Simulation summary

- slab model of the orthorhombic Pca21 Hf0.5Zr0.5O2 (011) surface (free-standing, 5 cation layers), adsorbate-free, polar along c, Hf and Zr ordered in alternate layers: r2SCAN+rVV10 (remark: not checked against measurements; it may have no barrier to the lower form; only metastable; the k-mesh can miss a band edge) ionisation energy of the positively polarised face 4.86 eV, ionisation energy at the polarisation's negative face 6.29 eV, EA (positive polar face) 1.76 eV, electron affinity (negative polarization face) 3.18 eV, calculated bandgap (counting any surface states) 3.11 eV
- slab model of the orthorhombic Pca21 HfO2 (011) surface (free-standing, 12 cation layers), polar along c, added OH⁻/H⁺ ion pairs at 1 per 37 Å² cell, anion on the positive face and cation on the negative: r2SCAN+rVV10 (remark: not checked against measurements; sensitive to the arrangement of H; the k-mesh can miss a band edge) ionisation energy of the positively polarised face 6.97 eV, ionisation energy at the polarisation's negative face 5.48 eV, EA (positive polar face) 3.06 eV, electron affinity (negative polarization face) 1.57 eV, calculated bandgap (counting any surface states) 3.91 eV
- unsupported (-111) nanosheet comprising 5 cationic layers of m-ZrO2 (P21/c), relaxed in-plane lattice parameters, as-cut surface areas, clean surfaces: one-shot HSE06 on r2SCAN+rVV10 orbitals and geometries (remark: not checked against measurements; the k-mesh can miss a band edge) VBM depth below the mean vacuum level of the two faces 7.66 eV, E_ea averaged over the two sides 2.57 eV, calculated bandgap (counting any surface states) 5.08 eV